H replacing O in the TiN(111)/m-HfO2(001)/TiN(111) MIM stack, interface 1, 2.0 Å from the electrode's outermost plane, site bonded to 2 Hf and 1 Ti, 6.3×10¹³ /cm²
functional: r2SCAN meta-GGA
remark: one site in one model; only its sign was checked against measurements
electron barrier shift (positive for an increase in effective work function): -0.05 eV